- CuAu-ordered InGaSb$_2$: GGA-PBE mean atomic volume 33.3 Å³ per atom